Computed values

According to PBEsol, Co₇Rh (Amm2, no. 38) has a density of 9.879 g/cm³, a mean distance to the nearest neighbour of 2.426 Å, a lattice constant a of 2.511 Å, a lattice constant b of 8.026 Å, a lattice constant c of 8.598 Å and a mean distance from the Co site to its 12 nearest neighbours of 2.479 Å.
At the r2SCAN level, Ba4Zr3HfO12 (P4/mmm) shows a density of 6.696 g/cm³, a mean distance to the nearest neighbour of 2.270 Å, a lattice constant a of 4.198 Å, a lattice constant c of 16.79 Å and a mean distance from the Hf site to its 6 nearest neighbours of 2.094 Å.